Simulation summary

[HSE] hexagonal La2O3 (P-3m1), nearest-neighbor Hf_La–Sr_La pair, charge +1, spin 1/2, about C1 symmetry, nucleus: La with 7 O at 2.34 to 2.77 Å, 2.67 Å from the atom with the most spin (remark: a lower, rearranged state exists; the isotropic part lacks core polarization): ¹³⁹La Fermi contact hyperfine coupling = -14.0 MHz, axial component T of the ¹³⁹La A-tensor (A∥ = a_iso + 2T) = 1.52 MHz